DFT results

[r²SCAN] CaPb3Ru4O14 in R-3m, (10-11) surface: surface energy = 0.91 J/m²
[r2SCAN+rVV10] orthorhombic ordered In0.2Al0.8Sb in Imm2, (010) surface: surface energy = 0.68 J/m²
[r²SCAN] monoclinic Co3Ni2Pt in C2, (001) surface: surface energy = 1.70 J/m²
[r2SCAN+rVV10] ZrSn(BO3)2 in R-3, (0001) surface, another cut (remark: may be polar): surface energy = 1.36 J/m²
[GGA-PBEsol] orthorhombic Zr4BN in Imma, (211) surface: surface energy = 2.09 J/m²
[r²SCAN] monoclinic Nd5CSe4 in C2/m, (10-1) surface: surface energy = 0.62 J/m²
[r²SCAN] tetragonal Zr2MnIr5B2 in P4/mbm, (310) surface: surface energy = 2.64 J/m²
[r2SCAN+rVV10] triclinic (C3AsN3F8)3(C3AsN3IF7) in P1, (-112) surface: surface energy = 0.14 J/m²
[r2SCAN+rVV10] tetragonal BaInGeF in P4/nmm, (100) surface: surface energy = 0.75 J/m²
[r²SCAN] SrLaO2(O2) in Cm, (001) surface (remark: may be polar): surface energy = 0.53 J/m²
[r2SCAN+rVV10] hexagonal K2Hg in P6_3/mmc, (11-21) surface: surface energy = 0.08 J/m²
[r2SCAN+U+rVV10] TlFe(CO3)(SeO3) in R3, (0001) surface (remark: may be polar): surface energy = 0.33 J/m²
[r²SCAN] hexagonal Sc2TiCO2 in P6_3/mmc, (10-13) surface: surface energy = 1.53 J/m²
[r²SCAN] trigonal Ca2YAu2O4Cl in P-3m1, (0001) surface, a different cut (remark: may be polar): surface energy = 1.81 J/m²
[r²SCAN] Na6Mg2Al2HfSnO12 in C2, (10-2) surface: surface energy = 0.88 J/m²
[r²SCAN] orthorhombic Ti3ZnO in Cmcm, (131) surface: surface energy = 2.04 J/m²
[r²SCAN] corundum-type In2O3 in R-3c, (0001) surface: surface energy = 1.36 J/m²
[r²SCAN] trigonal Mg4Sb2O9 in P-3c1, (0001) surface: surface energy = 1.22 J/m²
[r2SCAN+rVV10] triclinic Mg2TlSn2As5 in P1, (011) surface (remark: may be polar): surface energy = 0.78 J/m²
[r²SCAN] tetragonal Y2CO in I4_1/amd, (100) surface: surface energy = 1.09 J/m²
[r²SCAN] KBaSnTaO6 in F-43m, (110) surface: surface energy = 1.44 J/m²
[r²SCAN] tetragonal ordered Mg0.5Hg0.5SiP2 in I-4, (110) surface: surface energy = 0.81 J/m²
[r²SCAN] tetragonal CaLa2Ga in P4/mmm, (110) surface: surface energy = 0.53 J/m²
[r²SCAN] Ca7Al4Ge6 in Amm2, (001) surface: surface energy = 0.53 J/m²